Compound  System  Method  Remark  Average energy of the spin-majority Re d-derived level within the conduction band, referenced to the valence-band maximum [eV]  Lower band edge of the majority-channel Re d resonance in the conduction band with respect to the VBM [eV]  Upper band edge of the majority-channel Re d states in the conduction band relative to the VBM [eV]  Occupancy of the majority-spin Re d-like state in the CB [%]  Localization on Re of the majority-spin Re d level in the CB [%]
InGaZnO4 (R3m) with Re on 11.1% of the In sites (1.4×10²¹ cm⁻³)  crystal with Ga and Zn in separate layers, periodic array of neutral dopants, at the undoped r2SCAN lattice, no spin-orbit coupling  TASK on r2SCAN geometries  not checked against measurements  5.40  4.94  5.81  0.0  48